Computed values

| compound | space group | system | method | remark | transition level above valence band (+2/+1) [eV] | transition level below conduction band (+2/+1) [eV] | transition level below conduction band (+1/0) [eV] |
|---|---|---|---|---|---|---|---|
| indium gallium zinc oxide (ZnInGaO4) | R3m | substitutional Ge on the Zn site (GeZn) | r2SCAN with HSE06 band edges | further charges may be stable | 2.90 | 0.11 | 0.03 |